Ge2ON2 (Imm2) by DFT-r2SCAN → centroid of the Ge-projected phonon DOS 293 cm⁻¹, centroid of the O-projected phonon DOS 478 cm⁻¹, centroid of the N-projected phonon DOS 624 cm⁻¹
orthorhombic BeSiN2 (Pna2_1), free carriers (electrons) by PBEsol on HSE06 bands → μ_drift (300 K) 660 cm² V⁻¹ s⁻¹, 300 K thermoelectric weighted mobility (μW) 440 cm² V⁻¹ s⁻¹, diffusivity at 300 K 17 cm²/s, transport lifetime τtr at 300 K 170 fs, acoustic phonon contribution to resistivity (to the nearest 5%) 15, transport effective mass at 300 K 0.47 m₀
ZnCu2Sr2O2S2 (I4/mmm), p-type conduction by r2SCAN + spin-orbit coupling → thermopower at 300 K for a doping level of 1e+18 cm⁻³ 522 μV/K, thermopower at 300 K for a doping level of 1e+19 cm⁻³ 324 μV/K, thermopower at 300 K for a doping level of 1e+20 cm⁻³ 129 μV/K, thermopower at 300 K for a doping level of 1e+21 cm⁻³ 49 μV/K
A15 Zr3Au (Pm-3n) by DFT-r2SCAN → intrinsic resistivity at 300 K 51.0 μΩ·cm